PBE+U gives monoclinic KNa3Co4F12 (space group Pm) an E_form of -2.63 eV atom⁻¹. r2SCAN+SOC predicts that KTi2CP (space group P4mm) (remark: doubtful: it includes the strain energy of another functional's geometry) has an E_form of -0.59 eV atom⁻¹. rev-vdW-DF2 gives Hg4MgSeTe4 (space group I-4) (remark: doubtful: it includes the strain energy of another functional's geometry) an E_form of -0.24 eV atom⁻¹. WC predicts that tetragonal Li2TaTe2 (space group P-4m2) (remark: doubtful: it includes the strain energy of another functional's geometry) has an E_form of -0.16 eV atom⁻¹. r²SCAN predicts that In2O3 (space group Pnma) (remark: doubtful: it includes the strain energy of another functional's geometry) has an E_form of -1.64 eV atom⁻¹. Measurements on In2O3 (Ia-3) find a formation enthalpy of -930.9 kJ/mol (298 K). PBE+U gives tetragonal Pb2RuMnO6 (space group I4/m) an E_form of -1.57 eV atom⁻¹. SevenNet-l3i5 (machine-learned potential) gives Ti2NbMoN4 (space group P3m1) an E_form of -1.11 eV atom⁻¹. DFT-LDA predicts that hexagonal V6PbGe (space group P-6m2) (remark: doubtful: it includes the strain energy of another functional's geometry) has an E_form of 0.06 eV atom⁻¹.